Calculated properties

Task: estimate the HSE06 on r2SCAN geometries result for a Zn atom (bonded to 4 O; 3.71 Å from the defect) at an O vacancy (charge 0; the missing O was bonded to 3 In and 1 Zn; nearest metals In at 1.5 Å, In at 2.0 Å, In at 2.4 Å, Zn at 2.5 Å and Zn at 3.1 Å) in amorphous InGaZnO4 (a-InGaZnO4) (remark: such values missed their lab check; a learned potential made the glass).
Answer: nuclear quadrupole coupling constant C_Q of ⁶⁷Zn 21.4 MHz